DFT results

Q: What does HSE06 give for the Cu_Zn–H_i complex in zinc oxide (charge +1, spin 1/2, about Cs symmetry, nucleus: Zn with 4 O at 1.97 to 2.02 Å, 3.56 Å from the atom with the most spin) (remark: the isotropic part lacks core polarization)?
A: The isotropic part of the zinc-67 hyperfine coupling is 0.71 MHz and the ⁶⁷Zn anisotropic hyperfine constant b (A∥ = a + 2b) is 0.66 MHz.